Computed values

## polar orthorhombic (Pca21) HfO2 with C on 6.25% of the cation sites, stress-free, one quasi-random Hf30C2O64 cell, single domain, axis 1 the long one and 3 along the polarization as counted from fluorite
DFT-LDA results
remark: not checked against measurements
piezoelectric stress coefficient e33: -0.80 C/m2
piezoelectric stress coefficient e31: -1.00 C/m2
piezoelectric stress coefficient e32: -1.01 C/m2
piezoelectric stress coefficient e15: -0.12 C/m2
piezoelectric stress coefficient e24: 0.56 C/m2

## Hf0.5Zr0.5O2 in space group Pca2₁ (No. 29), biaxially strained (+2%) (111) film, one Hf16Zr16O64 special quasi-random supercell, monodomain state, direction 1 the long axis and direction 3 the polar axis, with P measured from fluorite
DFT (PBEsol) results
remark: not checked against measurements
piezoelectric stress coefficient e33: -1.42 C/m2
piezoelectric stress coefficient e31: -2.39 C/m2
piezoelectric stress coefficient e32: -1.80 C/m2
piezoelectric stress coefficient e15: -0.41 C/m2
piezoelectric stress coefficient e24: 0.75 C/m2

## Y-doped wurtzite AlN with Y on 8.33% of cation sites, confined to alternate (0001) planes, single-domain configuration, supercell of Al44Y4N48, σij = 0 for all components
DFT (PBEsol) results
remark: not checked against measurements
piezoelectric stress coefficient e33: 1.69 C/m2
piezoelectric stress coefficient e31: -0.66 C/m2
piezoelectric stress coefficient e15: -0.38 C/m2
effective piezoelectric stress coefficient e31,f of a clamped film: -1.27 C/m2

## wurtzite ZnO doped with 50% Mg on the cation sites, (0001) film, -1% biaxial strain, one Zn24Mg24O48 SQS, single-domain
r2SCAN+rVV10 results
remark: not checked against measurements
piezoelectric stress coefficient e33: 1.36 C/m2
piezoelectric stress coefficient e31: -0.70 C/m2
piezoelectric stress coefficient e15: -0.51 C/m2
effective piezoelectric stress coefficient e31,f of a clamped film: -1.41 C/m2

## Nd-doped polar orthorhombic Hf0.5Zr0.5O2 (Pca2₁) with Nd on 12.5% of cation sites and charge-compensating vacancies on 3.12% of O sites, zero stress, single Hf14Zr14Nd4O62 SQS, single domain, axis 1 ∥ long axis, axis 3 ∥ P (fluorite reference)
r2SCAN+rVV10 results
remark: not checked against measurements
piezoelectric stress coefficient e33: -1.03 C/m2
piezoelectric stress coefficient e31: -0.42 C/m2
piezoelectric stress coefficient e32: -1.22 C/m2
piezoelectric stress coefficient e15: 0.16 C/m2
piezoelectric stress coefficient e24: 0.71 C/m2

## Ti-substituted Pca2₁ Hf0.5Zr0.5O2, 6.25% of cation sites, biaxially strained (-2%) (001) film, one Hf15Zr15Ti2O64 special quasi-random supercell, monodomain state, direction 1 the long axis and direction 3 the polar axis, with P measured from fluorite
DFT-LDA results
remark: not checked against measurements
piezoelectric stress coefficient e33: -0.99 C/m2
piezoelectric stress coefficient e31: -0.81 C/m2
piezoelectric stress coefficient e32: -1.71 C/m2
piezoelectric stress coefficient e15: -0.04 C/m2
piezoelectric stress coefficient e24: 0.95 C/m2

## wurtzite GaN doped with 33.3% Yb on the cation sites, no applied stress, one SQS realization with cell contents Ga32Yb16N48, uniformly poled (one domain)
DFT-LDA results
remark: not checked against measurements
piezoelectric stress coefficient e33: 1.91 C/m2
piezoelectric stress coefficient e31: -0.62 C/m2
piezoelectric stress coefficient e15: -0.32 C/m2
effective piezoelectric stress coefficient e31,f of a clamped film: -1.71 C/m2

## wz-Al0.67Sc0.33N containing compensating V_cation (2.08% of cation sites) and V_N (2.08% of N sites), no applied stress, one SQS realization with cell contents Al31Sc16N47, uniformly poled (one domain)
r2SCAN meta-GGA results
piezoelectric stress coefficient e33: 2.51 C/m2
piezoelectric stress coefficient e31: -0.63 C/m2
piezoelectric stress coefficient e15: -0.20 C/m2
effective piezoelectric stress coefficient e31,f of a clamped film: -2.27 C/m2

## wurtzite ZnO doped with 8.33% Be on the cation sites, (0001) film, +2% biaxial strain, one Zn44Be4O48 SQS, single-domain
r2SCAN+rVV10 results
remark: not checked against measurements
piezoelectric stress coefficient e33: 1.60 C/m2
piezoelectric stress coefficient e31: -0.50 C/m2
piezoelectric stress coefficient e15: -0.42 C/m2
effective piezoelectric stress coefficient e31,f of a clamped film: -1.41 C/m2

## wurtzite AlN with P on 2.08% of the anion sites, stress-free, Al48PN47 cell, single domain
DFT (PBEsol) results
remark: not checked against measurements
piezoelectric stress coefficient e33: 1.58 C/m2
piezoelectric stress coefficient e31: -0.62 C/m2
piezoelectric stress coefficient e15: -0.34 C/m2
effective piezoelectric stress coefficient e31,f of a clamped film: -1.10 C/m2

## zinc- and silicon-codoped wurtzite AlN, with 16.7% and 16.7% of cation sites occupied, respectively, (0001) film, 0% biaxial strain, one Al32Zn8Si8N48 SQS, single-domain
DFT-LDA results
remark: not checked against measurements
piezoelectric stress coefficient e33: 1.33 C/m2
piezoelectric stress coefficient e31: -0.59 C/m2
piezoelectric stress coefficient e15: -0.36 C/m2
effective piezoelectric stress coefficient e31,f of a clamped film: -0.98 C/m2

## Sr-doped polar orthorhombic ZrO2 (Pca2₁) with Sr on 3.12% of cation sites and charge-compensating vacancies on 1.56% of O sites, biaxially strained (-2%) (001) film, one Zr31SrO63 special quasi-random supercell, monodomain state, direction 1 the long axis and direction 3 the polar axis, with P measured from fluorite
DFT (PBEsol) results
remark: not checked against measurements; functionals disagree widely
piezoelectric stress coefficient e33: -0.94 C/m2